First-principles data

At the DFT (LDA) level, monoclinic MgCd3S2Se2 [Pm] shows a hole mass (harmonic mean over directions) of 0.265 m_e.